First-principles data

formula & system & theory & remark & log10 of the net rate per site in s⁻¹ at 150 °C, ignoring competing reactions & log10 of the net rate per site in s⁻¹ at 250 °C, ignoring competing reactions & log10 of the net rate per site in s⁻¹ at 350 °C, ignoring competing reactions \\
\hline
amorphous HfO$_{2}$ with 6.7 OH/nm² & reaction [C6H6N]* + Hf(OiPr)4 → OiPr* + [C6H6N]Hf(OiPr)3 (Hf(OiPr)4 = tetraisopropoxohafnium) at a full inhibitor layer of aniline (bound by aniline + OH* → C6H6N* + H2O; 4.2 per nm²), less one molecule per cell,, 1.19 nm² cell, gas at 10 Pa & transition-state theory on r2SCAN+rVV10 & not checked against measurements; crowded by its periodic images; from a constrained structure, not a true saddle; in the adsorbed product the ligand only bridges to the surface; one patch of a glass that a learned potential made; the separated products may be too high; with estimated vibrations & -1.6 & -2.6 & -3.3 \\
amorphous SiO2 with 4.1 OH per nm² & reaction O-H* + Ru(EtCp)2 → O-Ru(EtCp)* + EtCpH (Ru(EtCp)2 = bis(ethylcyclopentadienyl)ruthenium) at a full inhibitor layer of benzoic acid (bound by PhCOOH + OH* → C7H5O2* + H2O; 3.4 per nm²), less one molecule per cell,, 1.45 nm² cell, gas at 10 Pa & transition-state theory on r2SCAN+rVV10 & not checked against measurements; one patch of a glass that a learned potential made; the slab has a lower form; with estimated vibrations & -33.2 & -27.4 & -23.5 \\